Calculated properties

SrCaSi (space group Pnma, no. 62) by r2SCAN+rVV10 -> ρ_calc 2.88 g/cm3, energy above the convex hull of competing phases -20 meV atom⁻¹, cohesive energy of the solid 3.55 eV atom⁻¹
UTi4N4 (space group I4/m, no. 87) by DFT (r2SCAN) -> ρ_calc 7.65 g/cm3, energy above the convex hull of competing phases 164 meV atom⁻¹, cohesive energy of the solid 6.39 eV atom⁻¹, N(EF) 0.67 per eV per atom